DFT results

MgHf3Mo (space group Pm-3m) by r2SCAN meta-GGA => cell volume per atom 20.6 Å³/atom
lanthanum manganese rhodium oxide LaMnRhO4 (space group P21, #4) by r2SCAN+U => cell volume per atom 12.4 Å³/atom
Ba2Sb2Te5 (space group Pnnm) by r2SCAN meta-GGA => density ρ 5.63 g/cm³, energy above the convex hull of competing phases 4 meV per atom, crystal binding energy relative to isolated atoms 3.29 eV/atom
B4CN4 (space group Cm, #8) by r2SCAN+rVV10 => density ρ 2.33 g/cm³, energy above the convex hull of competing phases 40 meV per atom, crystal binding energy relative to isolated atoms 6.98 eV/atom
potassium tin sulfide KSn4S8 (space group C2/m, #12) by r2SCAN+rVV10 => density ρ 3.97 g/cm³, energy above the convex hull of competing phases 152 meV per atom, crystal binding energy relative to isolated atoms 3.54 eV/atom
CuNiO2 (space group Cmme) by r2SCAN+U => theoretical direct band gap 0.74 eV
sodium beryllium oxide Na2BeO2 (space group I-42d, #122) by r2SCAN meta-GGA => ΔHf -1.91 eV/atom
TbFeO3 (space group R3c) by r2SCAN meta-GGA (remark: 4f moments left out) => magnetic moment per atom 0.00 μ_B/atom
lithium nickel nitride Li7Ni2N3 (space group P-3m1, #164) by r2SCAN meta-GGA => density ρ 2.69 g/cm³, energy above the convex hull of competing phases 4 meV per atom, crystal binding energy relative to isolated atoms 3.32 eV/atom
NaH3SSe(31-1) surface (space group C2/m, #12) by r2SCAN+rVV10 => surface energy γ 0.16 J/m²
BeGaAsTe (space group R3m), no spin by HSE06 hybrid DFT => theoretical direct band gap 1.75 eV, density ρ 5.09 g/cm³
gadolinium oxide Gd4O5 (space group P-3m1, #164) by r2SCAN meta-GGA => cell volume per atom 16.6 Å³/atom